Formula; Space group; Functional; Formation energy [eV atom⁻¹]
NaC10NF14; P-1, triclinic; r2SCAN+rVV10; -1.23
CsCo4Cl8; P3, trigonal; r2SCAN+U+rVV10; -1.09